Calculated properties

At the DFT-PBEsol level, Rb2Ir3Pt7Si5 (C2) shows a shear modulus of 29 GPa and a Young's modulus of 83 GPa.
According to DFT (r2SCAN), AlPt₅Ta (#123) has a shear modulus of 105 GPa and a Young's modulus of 272 GPa.
According to DFT (r2SCAN), SnPO4 (C2) has a shear modulus of 28 GPa and a Young's modulus of 66 GPa.
At the DFT (r2SCAN) level, Pd₄YLaBa₂ (#25) shows a shear modulus of 16 GPa and a Young's modulus of 41 GPa.
At the DFT (r2SCAN) level, Ni6GaGe2Sb (P3m1) shows a shear modulus of 63 GPa and a Young's modulus of 169 GPa.
At the DFT (r2SCAN) level, La₁₅Ge₉O (#186) shows a shear modulus of 29 GPa and a Young's modulus of 73 GPa.
At the r2SCAN+rVV10 level, ThScO₃ (#62) shows a shear modulus of 61 GPa and a Young's modulus of 164 GPa.
According to DFT (r2SCAN), AgPSe (#62) has a shear modulus of 14 GPa and a Young's modulus of 37 GPa.